Simulation summary

xenotime TbPO$_{4}$ by r2SCAN+rVV10 (remark: the highest of several in any direction) => LO phonon frequency at Γ 1188 cm^-1
B2 CuZn by r2SCAN+D3 => single-crystal elastic constant C33 158 GPa, single-crystal elastic constant C44 107 GPa, single-crystal elastic constant C66 107 GPa [measured: C44 = 82 GPa (B2, single crystal, 298 K)]